## GaAlN2 [P3m1], C substituting for N (site 5 of 6), 16.7% C
PBE+D3(BJ) results
remark: doubtful
calculated largest E_g near the Fermi energy: 1.214 eV

## monoclinic ordered Ga0.5Al0.5P [No. 8]
PET-OMAD-S (machine-learned potential) results
volume per atom: 20 Å³ per atom